{"compound": "Zn6HgS6Se", "space_group": "R3m, no. 160", "method": "TASK", "calculated band gap [eV]": 2.06}
{"compound": "Be3Cd2Zn2S7", "space_group": "R3m, no. 160", "method": "r2SCAN", "lowest optical phonon at the zone centre (negative if imaginary) [cm⁻¹]": 32.51, "mean lattice thermal conductivity at 300 K [W/(m K)]": 8.102, "lattice thermal conductivity across the c axis at 300 K [W/(m K)]": 9.670, "lattice thermal conductivity along the c axis at 300 K [W/(m K)]": 4.965, "mean lattice thermal conductivity at 300 K with a single isotope of each element [W/(m K)]": 8.477}
{"compound": "Na3YP2O8", "space_group": "C2/m, no. 12", "method": "PBEsol", "remark": "without LO-TO splitting", "highest zone-center phonon [cm-1]": 1127}
{"compound": "Cs4Na2PAs", "space_group": "P-6m2, no. 187", "method": "r2SCAN", "calculated band gap [eV]": 0.70}
{"compound": "TaNbAsP", "space_group": "Pmm2, no. 25", "system": "under biaxial strain of -3% in the (001) plane, other dimensions fixed", "method": "HSE06", "calculated band gap [eV]": 0.00}
{"compound": "PdAs2", "space_group": "C2/c", "method": "r2SCAN", "electron effective mass [m_e]": 0.14}
{"compound": "InAl2N3", "space_group": "P-3m1, no. 164", "system": "P = 1.5 GPa", "method": "r2SCAN", "volume [Å³/atom]": 9.6}
{"compound": "Hf3TaC2N2", "space_group": "Cmmm, no. 65", "system": "using the Hf3ZrC2N2 cell parameters", "method": "LDA", "density of states within about 0.2 eV of the Fermi level [states/eV per atom]": 0.279}
{"compound": "NiO2F", "space_group": "C222_1, no. 20", "method": "TM", "calculated band gap [eV]": 0.00}
{"compound": "MnCuZn6", "space_group": "P4/mmm", "system": "-1% biaxial strain in the (001) plane", "method": "r²SCAN+rVV10", "density of states within about 0.2 eV of the Fermi level [states/eV per atom]": 0.278, "spin polarisation near the Fermi level [%]": -24.78, "largest spin moment on one atom [μB]": 3.616, "mean in-plane stress, positive in tension [GPa]": -0.223}
{"compound": "Hf2GaO", "space_group": "Cm", "method": "HSE06", "calculated band gap [eV]": 0.00}
{"compound": "Ta2NbC2Si", "space_group": "I4mm, no. 107", "system": "using the Ta2VC2Si cell parameters", "method": "optB86b-vdW", "calculated band gap [eV]": 0.00}
{"compound": "ScSeF", "space_group": "P63/mmc", "method": "QSGW", "calculated band gap [eV]": 2.59}
{"compound": "Xe", "space_group": "P63/mmc", "system": "at 3 GPa", "method": "SCAN+rVV10", "calculated smallest direct gap [eV]": 7.122, "experiment": "Xe (solid, Fm-3m) at ambient pressure: band gap = 9.33 eV"}
{"compound": "CaRh2GaGe", "space_group": "I4mm", "method": "r2SCAN", "resistivity times mean free path, ρλ (along c) [10⁻¹⁶ Ω m²]": 11.69}
{"compound": "Fr2TlGaCl6", "space_group": "Fm-3m", "method": "AK13", "hole mass (harmonic mean over directions) [m_e]": 0.887}
{"compound": "CsTl2TaO4", "space_group": "Cm, no. 8", "method": "HSE06", "density [g/cm³]": 6.689, "mean distance to the nearest neighbour [Å]": 2.147, "lattice constant a [Å]": 10.86, "lattice constant b [Å]": 6.571, "lattice constant c [Å]": 6.377, "β of the conventional cell [°]": 120.9}
{"compound": "AuSi", "space_group": "Immm", "system": "on the lattice of CuSi", "method": "r2SCAN", "density of states within about 0.2 eV of the Fermi level [states/eV per atom]": 0.170, "mean Fermi velocity [10⁵ m/s]": 9.286}
{"compound": "TaVIr2O8", "space_group": "Immm, no. 71", "method": "HISS", "density of states within about 0.4 eV of the Fermi level [states/eV per atom]": 0.098, "largest spin moment on one atom [μB]": 1.003}
{"compound": "CCl2F2", "space_group": "Fdd2, no. 43", "system": "P = 6 GPa", "method": "rVV10", "lowest optical phonon at the zone centre (negative if imaginary) [cm⁻¹]": -37.10}
{"compound": "Ge4SeS3", "space_group": "Pm", "method": "rVV10", "remark": "doubtful", "electron effective mass [m_e]": 0.35}
{"compound": "CdHg3ZnSe5", "space_group": "Imm2, no. 44", "method": "SOGGA11", "formation energy [eV/atom]": -0.38}
{"compound": "δ-Sb2Te", "system": "+3% biaxial strain parallel to (0001)", "method": "HSE06+D3(BJ)", "energy relative to the unstrained cell [meV/atom]": 14.51, "mean in-plane stress, positive in tension [GPa]": 2.576}
{"compound": "Sc4Sb2AsTe", "space_group": "Cmmm", "method": "PET-OMat-S (machine-learned potential)", "remark": "without LO-TO splitting", "highest zone-center phonon [cm-1]": 244}